Calculated properties

[r²SCAN] cubic TiN (titanium mononitride) (#225), uniaxial strain εzz, z ⊥ (100), εxx = εyy = εxy = 0 (remark: past the first instability in r2SCAN): distance between the Ti-N neighbours that the load stretches most (at 9% tensile strain) = 2.306 Å, distance between the Ti-N neighbours that the load stretches most (at 12% tensile strain) = 2.370 Å, distance between the Ti-N neighbours that the load stretches most (at 15% tensile strain) = 2.433 Å, distance between the Ti-N neighbours that the load stretches most (at 18% tensile strain) = 2.497 Å, distance between the Ti-N neighbours that the load stretches most (at 21% tensile strain) = 2.560 Å